- H-terminated Si(100)-(2×1) (one H per dimer atom), etch step (*Si)2(*SiH)Si(OCH3) + H2O(g) → (*Si)2Si(OCH3)(OH) + *SiH2 (H2O breaking the Si-Si dimer bond), in-plane cell area of 1.18 nm²: transition-state theory on HSE06-D3(BJ)//r²SCAN+rVV10 with a ωB97M-V cluster correction (remark: r2SCAN+rVV10 missed its lab check on barriers) log10(r/s⁻¹) for barrier crossing per vacant site from the gas at 1 Torr and 25 °C -16.2, log10(r/s⁻¹) for barrier crossing per vacant site from the gas at 1 Torr and 250 °C -8.2, log10(r/s⁻¹) for barrier crossing per vacant site from the gas at 1 Torr and 600 °C -3.8, log base 10 of the per-second reaction rate constant of the adsorbed species at 25 °C -10.8, log base 10 of the per-second reaction rate constant of the adsorbed species at 250 °C -1.0, log base 10 of the per-second reaction rate constant of the adsorbed species at 600 °C 4.2
- a-SiO2 surface, OH coverage 4.1 nm⁻², etch step (*O)3Si(OH) + HF(g) → (*O)3SiF + H2O(g) (HF replacing OH, with a neighbouring group of the surface as the proton's relay), at one SiO₄ unit with initial-state Si–O distances of 1.60, 1.63, 1.64 and 1.64 Å, lateral cell area 1.45 nm²: transition-state theory on ωB97M-V//r²SCAN+rVV10 with a CCSD(T) cluster correction (remark: r2SCAN+rVV10 missed its lab check on barriers; one patch of a glass that a learned potential made; one site of one small amorphous model; the surface is metastable, as it has a lower form) log10(rate/s⁻¹) per free site, from the gas at 1 Torr and 25 °C -17.2, log10(rate/s⁻¹) per free site, from the gas at 1 Torr and 250 °C -9.2, log10(rate/s⁻¹) per free site, from the gas at 1 Torr and 600 °C -5.0, log10 of the kinetic constant in s⁻¹ for the adsorbed molecule passing over the barrier at 25 °C -15.3, log10 of the kinetic constant in s⁻¹ for the adsorbed molecule passing over the barrier at 250 °C -3.7, log10 of the kinetic constant in s⁻¹ for the adsorbed molecule passing over the barrier at 600 °C 2.4